formula; symmetry; case; method; volume [Å³/atom]
PdCoSn6; R-3; -; DFT (r2SCAN); 23.7
NaBiS2; R3m; R3m order with 55% unlike pairs; DFT-PBEsol; 23.7
C3Si; Pmma; (001) plane strained biaxially by +4.5%; hybrid DFT (HSE06); 8.5
In3GaAl6As6Sb4; C2; [100] axis strained uniaxially by +2%; hybrid DFT (HSE06); 27.2